Simulation summary

- Mg3Pb5S7Se (space group Cm), Cl substituting for S (site 7 of 7), 1 in 21: r²SCAN+rVV10 (remark: doubtful) total spin magnetic moment of the cell 0.000 μ_B, highest spin moment of any atom 0.000 μ_B
- cubic dimagnesium silicide, point defect Mo_Mg, 1 in 16: GAM (remark: doubtful: the moment doesn't fit the electron count, so bands are partly filled on this k-mesh) total spin magnetic moment of the cell 2.518 μ_B, highest spin moment of any atom 1.490 μ_B
- Ba3Mn2CoO9 (barium manganese cobalt oxide) (space group R3m, no. 160), point defect V_Ba^{0} (site 1 of 3), 30-atom cell: HSE06 total spin magnetic moment of the cell 4 μ_B, highest spin moment of any atom 2.727 μ_B
- indium orthovanadate (InVO4) (space group Pnc2, no. 30), point defect Vac_V^{0}, 24-atom cell: r²SCAN total spin magnetic moment of the cell 5 μ_B, highest spin moment of any atom 0.793 μ_B
- IrCo7 (space group Fm-3m), neutral Ir-on-Co antisite (next to 12 Co), 32-atom cell: r²SCAN (remark: doubtful) total spin magnetic moment of the cell 56.72 μ_B
- intermetallic Zr2CrZn (space group P4/mmm, no. 123), point defect Ni_Cr, 1 in 8: GGA-PBEsol (remark: doubtful: two programs disagree under PBEsol) total spin magnetic moment of the cell 3.059 μ_B
- NaCuZr2F11 (sodium copper zirconium fluoride) (space group P-1, no. 2), point defect V_F^{0} (site 3 of 6), 30-atom cell: r²SCAN (remark: doubtful) total spin magnetic moment of the cell 0.160 μ_B, highest spin moment of any atom 0.510 μ_B
- HfTi3Ni4Si4 (hafnium titanium nickel silicide) (space group P-43m, no. 215), point defect Ni_Ti^{0}, 24-atom cell: mBJ (remark: doubtful: the moment doesn't fit the electron count, so bands are partly filled on this k-mesh) total spin magnetic moment of the cell 3.392 μ_B, highest spin moment of any atom 1.100 μ_B
- ferroelectric LiNbO3 (space group R3c), Cr substituting for Nb, 1 in 8: vdW-DF-C09 total spin magnetic moment of the cell 1 μ_B, highest spin moment of any atom 0.899 μ_B
- Sr2ScO3F (space group P4/nmm, no. 129), point defect V_Sr^{0} (5-fold site), 28-atom cell: r²SCAN total spin magnetic moment of the cell 2 μ_B, highest spin moment of any atom 0.289 μ_B
- SrAl4O7 (space group C2/c), Mo substituting for Sr, 1 in 4: SOGGA total spin magnetic moment of the cell 4 μ_B, highest spin moment of any atom 3.224 μ_B
- KLi2SbSe4 (space group I-42m, no. 121), point defect Bi_Se, 1 in 16: MS1 (remark: doubtful) total spin magnetic moment of the cell 0.332 μ_B, highest spin moment of any atom 0.090 μ_B